Simulation summary

Crystal & Space group & Case & Theory & Result \\
\hline
Zr$_3$Ni$_4$Bi$_2$Sb$_2$ & Fmm2 & vanadium replacing Zr (site 2 of 2), sublattice concentration 1/9 & r2SCAN+rVV10 & net spin moment of the cell 1 μB; largest spin moment on one atom 1.440 μB \\
Cs2AcLaS4 & P2/m & neutral Ac vacancy, 32-atom cell & HLE17 & net spin moment of the cell 2.992 μB; largest spin moment on one atom 0.359 μB \\
ordered W$_{0.25}$Mo$_{0.75}$Se$_{1.5}$Te$_{0.5}$ & Pm & - & BEEF-vdW & calculated widest gap near the Fermi level 0.785 eV; calculated gap between filled and empty levels 0.785 eV \\
ordered MoAs$_{0.5}$P$_{0.5}$ & Pmc2$_1$ & - & HSE & density of states within about 0.4 eV of the Fermi level 0.394 states/eV per atom; shear modulus (Hill average) 115.1 GPa; Young's modulus (Hill average) 292.1 GPa; highest zone-centre vibration of the computed cell 397.5 cm⁻¹; energy of mixing from MoAs and MoP in the Pnma structure 23.83 meV/atom; Poisson's ratio (Hill average) 0.269 \\